Computed values

Crystal & Space group & Case & Theory & Computed largest energy gap near the Fermi level [eV] & Computed HOMO-LUMO gap [eV] \\
\hline
Cd2HgS2Se & P3m1, No. 156 & neutral fluorine interstitial defect (F_i), 24-atom cell & HSE06 & 1.152 & 0.000 \\
MgZn2Te3 & P3m1, No. 156 & - & mBJ & 2.542 & 2.542 \\